Computed values

DFT (LDA) run on TaNb2C3 (Immm), +2% biaxial strain in the (001) plane, other dimensions held finished: lowest optical phonon at the zone centre (negative if imaginary) = 129.0 cm⁻¹
GFN1-xTB (tight binding) run on GaAl4P5 (Imm2) finished: lowest optical phonon at the zone centre (negative if imaginary) = 82.04 cm⁻¹
DFT (LDA) run on NbCo2Al (P4/mmm) finished: lowest optical phonon at the zone centre (negative if imaginary) = 171.1 cm⁻¹
PBE+U+D4 run on Rb2AuCuO2 (C2/m) finished: lowest optical phonon at the zone centre (negative if imaginary) = 34.96 cm⁻¹
PW91 run on fluorite-type NiSi2 finished: lowest optical phonon at the zone centre (negative if imaginary) = 291.3 cm⁻¹
MACE-MPA-0 (machine-learned potential) run on Co5Ag6Cu (P3m1) finished: lowest optical phonon at the zone centre (negative if imaginary) = 18.70 cm⁻¹
SevenNet-0 (machine-learned potential) run on LiBiZr2O6 (R3) finished: lowest optical phonon at the zone centre (negative if imaginary) = 113.4 cm⁻¹
DFT (r2SCAN) run on orthorhombic Ca2Si, [010] axis strained by -3%, remaining dimensions unchanged finished: lowest optical phonon at the zone centre (negative if imaginary) = 98.30 cm⁻¹